With r2SCAN-D4/SMD//B3LYP-D4 with no outer waters, we obtain for the aqueous conversion of [Mo(C2H4NO2)(OH)3(H2O)] (distorted octahedral, triplet, ligand bound by 1 amine N and 1 carboxyl O) to [MoO(C2H4NO2)(OH)(H2O)2] (octahedral, singlet, ligand bound by 1 amine N and 1 carboxyl O) (balanced by liquid water; ligand, in any protonation state: glycinate) (remark: not checked against measurements) a ΔG°(25 °C) of 40.8 kJ mol⁻¹. Calculations on the gas-phase formation of Mo(CH2CHCH2)3(CH3O) and CH3CHCH2 from Mo(CH2CHCH2)4 and CH3OH by protonolysis with transition-state theory with Eckart tunneling on PW6B95-D3(BJ)//ωB97X-D3(BJ) (remark: the same calculation in ωB97M-V missed its lab check on rates) yield a log₁₀[k_∞(100 °C)/(cm³ molec⁻¹ s⁻¹)] of -23.9, a log₁₀[k_∞(200 °C)/(cm³ molec⁻¹ s⁻¹)] of -21.9, a log₁₀[k_∞(300 °C)/(cm³ molec⁻¹ s⁻¹)] of -20.6 and a log₁₀[k_∞(400 °C)/(cm³ molec⁻¹ s⁻¹)] of -19.6. Calculations on a neutral Al atom on In's site in clean (110)-oriented InP surface (1.47 nm² surface cell) with rev-vdW-DF2//r2SCAN+rVV10 (remark: r2SCAN+rVV10 missed its lab check) yield an energy change on moving the atom from the sixth layer to the top layer of 0.33 eV, an E(layer 2) − E(layer 6) of 0.00 eV, a segregation energy from the 6th to the 3rd atomic layer, negative if favorable of -0.01 eV and a ΔE_seg (L6 → L4), <0 favourable of -0.01 eV. With r2SCAN+rVV10, we obtain for 6-atom magnesium cluster on the (110) surface of tantalum (most stable isomer lying flat on the surface) a shortest Mg-Mg internuclear distance in the cluster of 3.08 Å, a shortest distance to a surface Ta atom of 2.86 Å, a sum of the Hirshfeld spin moments of the cluster atoms of 0.0 μ_B and an E_adh, frozen free-cluster reference (positive = bound) of 12.05 eV. Calculations on a surface In atom (bonded to 3 As, and to Cl of the adsorbate; 0.3 Å below the adsorbate-free surface's top heavy atom) beside the adsorbed product of the step TiCl4 → TiCl3* + Cl* on clean InAs(110) (areal coverage of 0.64 per square nanometer) with HSE06 ΔSCF on r2SCAN+rVV10 geometries (remark: its lab check passed, but had no case like this; the product may have lower forms) yield an In 3d5/2 binding energy shift relative to the substrate peak of 0.12 eV. Calculations on a fluorine–scandium defect pair (F_{O}–Sc_{Hf}) in HZO (HfZrO4) (space group Pc, #7) (ordered alloy, ground-state structure in each charge state) with DD-r2SCAN (remark: its two charges lie on unlike sites or axes; not checked against measurements) yield a (-/2-) level relative to the valence band maximum of 6.02 eV, a pressure coefficient of the energy separation from the VBM up to the (-1/-2) level of 19 meV/GPa and a pressure coefficient of the (-1/-2) transition level relative to the conduction band, as depth below the CBM of -6 meV/GPa. Calculations on a shorted capacitor of polar (Pca21) ZrO2 (001) on Ti-ended TiN(111) and under Mo(110) (8 cation planes thick, rock-salt TiN and bcc Mo strained to fit the film, abrupt single-domain model, polarization counted from cubic fluorite, polarized toward the top interface, planes counted from the interface that the polarization points away from) with r2SCAN+rVV10 (remark: not checked against measurements) yield a mean QTAIM charge of the cations in cation plane 7 of 2.67 e and a mean QTAIM charge of the cations in cation plane 8 of 2.25 e. Calculations on an In atom (bonded to 6 O; 2.89 Å from the defect) at interstitial H (charge +1; as a hydroxyl; nearest metals In at 2.8 Å, In at 2.9 Å, In at 2.9 Å, In at 3.0 Å and In at 3.0 Å) in amorphous In-Ga-Zn oxide (In:Ga:Zn = 10:1:1) with HSE06 on r2SCAN geometries (remark: such values missed their lab check, which had only other elements; a learned potential made the glass; includes a lasting rearrangement of the glass) yield an indium-115 quadrupolar coupling C_Q of 138 MHz. With HSE06, we obtain for manganese on the lanthanum site (Mn_{La}) in A-type lanthana (charge -1, spin 5/2, about C3v symmetry, nucleus: Mn with 4 O at 2.08 to 2.15 Å, part of the defect and with the most spin) (remark: transition-metal guests' couplings missed their lab check; the orbital term is left out, and may be large) a smallest-magnitude principal value of the ⁵⁵Mn hyperfine tensor of -116 MHz, a ⁵⁵Mn principal hyperfine coupling constant of intermediate magnitude of -116 MHz, an A(⁵⁵Mn) principal value of largest magnitude of -121 MHz and a contact hyperfine coupling of manganese-55 arising from core spin polarization of -233 MHz. With r²SCAN, we obtain for a sodium–hydrogen defect pair (Na_{Sr}–H_{i}) in tetragonal STO (charge 0, C1 but nearly Cs symmetry, atom: the defect's H, with 1 O, 1 Na and 1 Sr as neighbours) (remark: the perfect host has unstable modes in r2SCAN) a single-atom spring constant k_max along the stiffest direction with all other atoms clamped of 49.0 eV/Å², a second-largest eigenvalue of the single-atom Hessian (all other atoms frozen) of 2.08 eV/Å², a smallest eigenvalue of the on-site force-constant matrix with all other atoms held fixed of 1.52 eV/Å² and a H − D isotopic difference in harmonic zero-point vibrational energy (ZPVE) of 88 meV. Calculations on Au/GaAs(110) (single adatom, bare surface) with transition-state theory on PBEsol with r2SCAN+rVV10's prefactor (remark: the same calculation in r2SCAN+rVV10 missed its lab check on barriers; only a scale, as the barrier is under 3 kT) yield a k_hop per path along the easiest direction (T = 25 °C) of 2.5e+11 s⁻¹, a k_hop per path along the easiest direction (T = 100 °C) of 3.5e+11 s⁻¹, a k_hop per path along the easiest direction (T = 250 °C) of 5e+11 s⁻¹ and a k_hop per path along the easiest direction (T = 400 °C) of 6.2e+11 s⁻¹. With rev-vdW-DF2, we obtain for dissociation of adsorbed CH3CHCH3 into CH3CCH3* and H* on Al-terminated Ni2Al3(10-11) (remark: this method missed its lab check) an E_TS − E_IS, with the adsorbed reactant as initial state of 1.39 eV. Calculations on a C atom (in C3H9Si; bonded to 3 H and Si; C-Si 1.87 Å) of the adsorbed product of the step SiMe3(NMe2) → SiMe3* + NMe2* on bare rutile TiO2(110) (coverage 0.87 per nm²) with PBEsol ΔSCF on r2SCAN+rVV10 geometries (remark: not checked against measurements; the product may have lower forms) yield a C 1s CLS (reference: C bonded to 3 H and 1 Si in gaseous TMSDMA) of 0.01 eV. Calculations on a Si dangling bond (backed by three Si, a centre of the Pb family) near the interface of SiO2 on Si0.75Ge0.25(110) pseudomorphic to Si (0.9 Å into the Si0.75Ge0.25 from interface 1, total charge 0, reaction: Si-H + HF → Si-F + H2) with RPBE + transition-state theory with a kT/h prefactor (remark: one path at one site in one model; not checked against measurements) yield a log10 of the forward rate constant (s⁻¹) from the ZPE-corrected barrier at 125 °C of -5.3, a log10 of the forward rate constant (s⁻¹) from the ZPE-corrected barrier at 400 °C of 2.4, a zero-point-corrected log10 of the reverse reaction rate in s⁻¹ at 125 °C of -12.9 and a zero-point-corrected log10 of the reverse reaction rate in s⁻¹ at 400 °C of -2.1. With HISS, we obtain for a Ge dangling bond backed by two Ge atoms and one Si atom near the interface of SiO2 on Si0.25Ge0.75(001) at its own lattice constant (0.5 Å into the Si0.25Ge0.75 from interface 2, total charge 0, reaction: Ge• + HCl → Ge-Cl + H) (remark: one path at one site in one model; a route with other bond changes is lower; not checked against measurements) an E_TS − E_IS of 1.33 eV and a back-reaction barrier, E_b,rev of 0.19 eV. With rev-vdW-DF2, we obtain for the reaction SiH3N(CH3)2* → N(CH3)2* + SiH3* on Si-terminated tetragonal WSi2(112) precovered with 14.5 F per nm² (1.24 nm² cell) (remark: this method missed its lab check on clean surfaces' barriers; the surface itself rearranges; the layer rearranges into a higher form than its reference, and a lower one may exist; the layer has a lower arrangement that the search missed; the barrier may be too high, as the path starts above the reactants' lowest state; may include a further rebuilding of the surface) an E_TS − E_IS, with the adsorbed reactant as initial state of 2.84 eV. Calculations on a C atom (in C8H17N2Ni; bonded to 2 N and C) of the adsorbed product of the step O-H* + Ni(iPr-amd)2 → O-Ni(iPr-amd)* + HiPr-amd (iPr-amd = N,N'-diisopropylacetamidinato) on α-cristobalite SiO2(101) with 4.9 single silanols per nm² (coverage 0.61 per nm²) with r2SCAN+rVV10 (remark: the product may have lower forms) yield a minimum C–N bond length of 1.31 Å, a longest C–N bond length of 1.35 Å, a C–C bond length of 1.50 Å and a height relative to the topmost heavy atom of the surface before adsorption of 2.6 Å. With r²SCAN, we obtain for an In atom (bonded to 6 O; 2.92 Å from the defect) at an O vacancy (charge +2; the missing O was bonded to 4 In; nearest metals In at 2.3 Å, In at 2.5 Å, In at 2.6 Å, In at 2.9 Å and In at 3.2 Å) in a-In–Ga–Zn–O with cation ratio In:Ga:Zn = 3:2:1 (remark: such values missed their lab check, which had only other elements; a learned potential made the glass) an indium-115 quadrupolar coupling C_Q of 199 MHz and a quadrupolar asymmetry parameter η_Q of 0.33. Calculations on the F-on-Se substitutional defect in unsupported monolayer 2H-WSe2 subjected to 2% equibiaxial compression with HSE06 (remark: a lower bound, as the guest's own compounds aren't counted; not checked against measurements) yield a formation energy in charge state 0, W-rich conditions, with F in equilibrium with F2 gas of -1.26 eV and a formation energy in charge state 0, Se-rich conditions, with F in equilibrium with F2 gas of -0.31 eV. With LDA, we obtain for polar orthorhombic (Pca21) ZrO2 with Ca on 6.25% of the cation sites and Mo on 6.25% of the cation sites (cell relaxed to zero stress, single Zr28Ca2Mo2O64 SQS, all units switched together via the tetragonal structure) (remark: not checked against measurements) a total energy change on polarization reversal with the dopant configuration frozen of -7.4 meV per formula unit and a P_s along c (ΔP/2) of 55.8 μC cm⁻². Calculations on a single Zr adatom at an A step (with a square microfacet) of Re(0001) with transition-state theory on r2SCAN+rVV10 (remark: this method missed its lab check on barriers; the prefactor is assumed, and may be tenfold off) yield a step-edge exchange rate per path for adatom descent at 25 °C of 0.024 s⁻¹, a step-edge exchange rate per path for adatom descent at 100 °C of 15 s⁻¹, a step-edge exchange rate per path for adatom descent at 250 °C of 23000 s⁻¹ and a step-edge exchange rate per path for adatom descent at 400 °C of 1.3e+06 s⁻¹. With HSE06, we obtain for Li on C's site in C (space group Fd-3m) (charge +1, spin 1, about C3v symmetry, nucleus: C with 3 C at 1.51 Å and 1 Li at 2.24 Å, 2.78 Å from the atom with the most spin) (remark: may be spin-contaminated) a ¹³C hyperfine tensor eigenvalue with the smallest absolute value of -18.8 MHz, an intermediate-magnitude principal value of the ¹³C hyperfine tensor of -18.8 MHz, a ¹³C hyperfine tensor eigenvalue with the largest absolute value of -71.5 MHz and a core-polarization contribution to the ¹³C isotropic hyperfine coupling constant of 20.5 MHz. Calculations on Mo migration by the vacancy mechanism in TiSi (space group Pnma) (on Ti's site, paired with a vacancy of Ti, axes b < c < a) with r²SCAN yield a net Bader charge of the Mo atom in the transition state of 0.03 e, a transition-state molybdenum magnetic moment of 0 μ_B, a relaxation volume at the saddle point of 5.2 Å3, a d_min(Mo-Si) at the TS of 2.34 Å and a d_min(Mo-Ti) at the TS of 2.62 Å. With r2SCAN+rVV10, we obtain for zinc blende Al0.67Sc0.33N with Mg on 4.17% of the cation sites and Ti on 4.17% of the cation sites (stress-free, one quasi-random Al28Sc16Ti2Mg2N48 cell) (remark: not checked against measurements) an energy difference from the wurtzite phase, E − E_wurtzite of 115.3 meV per formula unit. With r²SCAN, we obtain for an O atom (bonded to 4 In; 3.12 Å from the defect) at interstitial H (charge +1; as a hydroxyl; nearest metals In at 2.5 Å, In at 2.6 Å, In at 2.7 Å, In at 2.8 Å and In at 3.0 Å) in amorphous In2O3 (remark: such values missed their lab check; a learned potential made the glass) a nuclear quadrupole coupling constant C_Q of ¹⁷O of 1.87 MHz and a quadrupolar asymmetry parameter η_Q of 0.76. Calculations on a free-standing (101) film of 6 cation layers cut from tetragonal (P42/nmc) HfO2 (indexed on a 3.6 × 3.6 × 5.2 Å cell, with 2 H2O taken up on each face, doped with 2 Gd for Hf and 1 O vacancy per 45 Å² cell, dopants in the outermost cation layer at the face with the lower vacuum level before doping) with r2SCAN+rVV10 (remark: not checked against measurements; includes the doped film's leaving its phase; sensitive to the arrangement of H; the k-mesh can miss a band edge; 4f levels left out) yield a vacuum level minus VBM at the face whose vacuum level was higher before doping of 6.92 eV, an ionisation energy at the face with the lower vacuum level before doping of 3.66 eV, an electron affinity on the side that had the higher vacuum level in the undoped film of 4.20 eV, an electron affinity on the side that had the lower vacuum level in the undoped film of 0.94 eV and a calculated bandgap (counting any surface states) of 2.72 eV. Calculations on an indium–chromium defect pair (In_{Si}–Cr_{i}) in diamond cubic silicon (space group Fd-3m, #227) (charge 0, spin 5/2, about C3v symmetry, nucleus: In with 4 Si at 2.45 to 2.60 Å and 1 Cr at 2.64 Å, part of the defect, 2.64 Å from the atom with the most spin) with DD-PBE0 on HSE06 geometries (remark: rough, as it's sensitive to the k-mesh; the isotropic part lacks core polarization) yield an isotropic part of the ¹¹⁵In hyperfine interaction of -16.4 MHz and an anisotropic ¹¹⁵In hyperfine interaction constant b (A∥ = a + 2b) of -3.37 MHz. Calculations on a metal with a share of the trapped electrons at an O vacancy (charge 0) in a-In–Ga–Zn–O with cation ratio In:Ga:Zn = 1:2:1 with HSE06 ΔSCF on r2SCAN geometries (remark: not checked against measurements; a learned potential made the glass; some sites include a lasting rearrangement of the glass) yield a mean shift in In 3d core-electron binding energy (ΔCEBE) across the 4 sites whose first coordination shell is 5 O, measured from the In average in the defect-free film of -0.61 eV, an avg. ΔBE(Zn 2p) (5 Zn sites, vs. mean Zn BE of the defect-free film) of -0.08 eV, a minimum Zn 2p core-level shift (CLS) across 5 Zn sites, referenced to the mean Zn binding energy in the defect-free film of -0.54 eV, a XPS binding-energy shift of Zn 2p from the zinc average in the defect-free film (highest value among 5 sites where the probed atom is Zn) of 0.35 eV and a 1-sigma scatter of the Zn 2p core-electron binding energy shift (ΔCEBE) across 5 sites where the atom concerned is zinc of 0.37 eV. With ωB97M-V//ωB97X-D3(BJ) (ωB97X-V for some structures), we obtain for the reactant complex of the gas-phase ligand exchange ReCl5 + SiH2I2 → ReCl4I + SiH2ClI (triplet) (remark: not checked against measurements; strong spin-orbit coupling is left out) a relative enthalpy at 298 K (vs. separated reactants) of -12.7 kJ mol⁻¹. Calculations on an O atom (bonded to 1 In and 2 Zn; to 2 In and 2 Zn without the defect; 2.59 Å from the defect) at an O vacancy (charge +2; the missing O was bonded to 3 In and 1 Zn; nearest metals In at 2.3 Å, Zn at 2.4 Å, In at 2.7 Å, In at 2.8 Å and In at 3.0 Å) in amorphous In-Zn oxide (In:Zn = 2:1) with r²SCAN (remark: not checked against measurements; a learned potential made the glass; includes a lasting rearrangement of the glass; without the cell's charged background, about 0.2 eV higher per unit of positive charge; with the core hole its sign may differ) yield an initial-state O 1s core-level binding energy shift relative to the O average in the defect-free film of 0.30 eV and an initial-state contribution to the O 1s binding energy shift, referenced to the same atom with no defect present of 0.24 eV. With r2SCAN ΔSCF on r2SCAN+rVV10 geometries, we obtain for an O atom (in a molecule with no bond to the surface; bonded to C; accepting an H bond from N, accepting an H bond from O) of intact adsorbed 2,2,6,6-tetramethyl-3,5-heptanedione (enol) on β-Si3N4(0001) surface with 6.0 NH2 and 6.0 NH groups per nm² (areal coverage of 0.67 per square nanometer) (remark: not checked against measurements) an initial-state part of the O 1s shift (relative to O bonded to C in gaseous Hthd) of 0.13 eV. With rev-vdW-DF2, we obtain for the band of the Si-Cl stretch of Cl bonded to Hf and Si (mixed with the symmetric Si-Cl stretch of Cl bonded to Si; skeletal bend at Si bonded to three Cl and O; one mode per cell) at the reacting site after the step SiCl4 → SiCl3* + Cl* on (-111)-oriented monoclinic HfO2 with a bare surface (cell area 1.3 nm²) (remark: the product may have lower forms) an average length of the bonds undergoing the stretching vibration of 2.099 Å.